Simulation summary

formula & symmetry & theory & remark & alloy formation enthalpy from the Pm parent compounds ZnCd$_5$Se$_3$Te$_3$ and ZnCd$_5$Se$_3$S$_3$ [meV/atom] \\
\hline
ZnCd$_5$Se$_3$Te$_2$S & Pm, monoclinic & r²SCAN & doubtful: it includes the strain energy of another functional's geometry & 4.072 \\
ZnCd5Se3TeS2 & Pm & r²SCAN & doubtful: it includes the strain energy of another functional's geometry & 11.62 \\